r²SCAN+rVV10 run on Mg3Fe2Ga4Te12 [I-42m] finished: net spin moment = 0.00 Bohr magnetons per atom
GGA-PBEsol run on LiNiPd₂ [P4/mmm], (101) surface plane finished: work function = 4.50 eV
r²SCAN run on KCaGd₂Y₃O₅Cl₆ [Cm] finished: maximum local magnetic moment = 6.88 μ_B, magnetisation μ0M = 0.00 T, lowest energy among non-FM spin configurations, referenced to FM = -20.9 meV per magnetic atom
r²SCAN run on W₇Ge₃ [P4/mmm] finished: ΔEf = 0.33 eV atom⁻¹
r²SCAN run on Sr₂Cu₃Co₂N₃ [Amm2] finished: mean atomic volume = 14.2 Å3/atom
r²SCAN run on Fe₅Co₂Al₇ [P2/m] finished: maximum local magnetic moment = 2.02 μ_B, magnetisation μ0M = 0.00 T, absolute DOS spin polarization at EF = 0.00 %
r²SCAN+rVV10 run on Co2FeRuS5 [Cm] finished: maximum local magnetic moment = 3.06 μ_B, magnetisation μ0M = 0.00 T, absolute DOS spin polarization at EF = 0.00 %, lowest energy among non-FM spin configurations, referenced to FM = -198 meV per magnetic atom
HSE run on La₂CuTiO₆ [P2₁/c] finished: mean atomic volume = 12.3 Å3/atom
r²SCAN run on layered perovskite Sr₂TiO₄ finished: crystallographic density Dx = 5.01 g/cm3, signed distance to the hull of all other phases (positive above) = -11 meV/atom, E_coh per atom = 6.15 eV atom⁻¹; vs observed: density = 4.7 g/cm³
r²SCAN run on Bi₂SnO₆ [P312] finished: K0 = 133 GPa
r²SCAN run on Hf₅NbC₆ [C2/m] finished: shear modulus = 205 GPa, modulus of elasticity = 487 GPa
derived from spin-polarised G₀W₀@HSE06 run on Ag₂CuSO₃F₄ [P1], start: HSE06 finished: ΔEg (G₀W₀ − HSE06) = 1.76 eV